With GGA-PBE, we obtain for GaAl2N3 (Cm) (Cm order with 39% unlike pairs) a mass density of 4.167 g cm⁻³, a nearest-neighbor distance averaged over all atoms of 1.911 Å, a lattice constant a of 11.57 Å, a b-axis length of 3.158 Å, a lattice parameter c of 7.477 Å and a conventional unit-cell parameter β of 104.8 °.
Calculations on Pb2ScTaO6 (Pmm2, orthorhombic) with rev-vdW-DF2 yield a mass density of 8.871 g cm⁻³, a nearest-neighbor distance averaged over all atoms of 2.064 Å, a lattice constant a of 4.039 Å, a b-axis length of 8.164 Å, a lattice parameter c of 4.180 Å and an average of the 5 shortest interatomic distances from the Sc site of 2.073 Å.